Calculated properties

thermal ALD of Rh on Rh(211) with a (MeCp)Rh(chd) dose, an O2 dose and a H2 dose in sequence (doses: 10 Pa for 2 s then 100 Pa for 10 s then 100 Pa for 10 s, with 5 s purges, chd: 1,3-cyclohexadiene) was studied in a mean-field microkinetic model on rev-vdW-DF2 (worse than guessing on published processes) (remark: this model missed its lab check; every site acts as a step edge in the model; the precursor already loosens a ligand as it lands; the model has no sink for the precursor's carbon, so any that stays limits growth; by-products leave only because the model's crowding weakens their binding; unlimited, CVD-like growth from an endless supply of gas, with solid C favoured), where its net growth per cycle (GPC) of Rh at 200 °C equals 63 atoms/nm² and its net growth per cycle (GPC) of Rh at 400 °C equals 38 atoms/nm².